r2SCAN meta-GGA predicts that tetragonal Ca5Au4Pb (P4/mmm) has an enthalpy of formation of -0.80 eV atom⁻¹.
TM predicts that hexagonal HfNbGaC (P-6m2) has an enthalpy of formation of -0.78 eV atom⁻¹.
SevenNet-l3i5 (machine-learned potential) gives Ag2CuPO4 (P1) an enthalpy of formation of -1.08 eV atom⁻¹.
r2SCAN meta-GGA predicts that monoclinic Ba2Sr2TiGeS8 (Pm) has an enthalpy of formation of -1.90 eV atom⁻¹.
HSE06 hybrid DFT predicts that LuInSn2 (P4/nmm) (remark: doubtful: it includes the strain energy of another functional's geometry) has an enthalpy of formation of -0.35 eV atom⁻¹.
SevenNet-l3i5 (machine-learned potential) gives Cu6Si (R-3m) an enthalpy of formation of -0.01 eV atom⁻¹.
GGA-PBEsol predicts that Sc3Co4Cu (R-3m) has an enthalpy of formation of -0.18 eV atom⁻¹.
BLYP predicts that Sn3Ge5S8 (Cm) (Cm order with 25% unlike pairs) (remark: doubtful: it includes the strain energy of another functional's geometry) has an enthalpy of formation of -0.28 eV atom⁻¹.
PET-OMat-S+D3(BJ) (machine-learned potential) predicts that monoclinic CsKLaBiTe4 (P2/m) has an enthalpy of formation of -1.02 eV atom⁻¹.
SevenNet-0 (machine-learned potential) predicts that tetragonal Sc4AsSe3 (I4/mmm) has an enthalpy of formation of -1.60 eV atom⁻¹.
MS-PBEl predicts that monoclinic InGaAlSb3 (Cm) (remark: doubtful: it includes the strain energy of another functional's geometry) has an enthalpy of formation of -0.14 eV atom⁻¹.
mBEEF gives Ag3POTe3 (Cm) (remark: doubtful: it includes the strain energy of another functional's geometry) an enthalpy of formation of -0.36 eV atom⁻¹.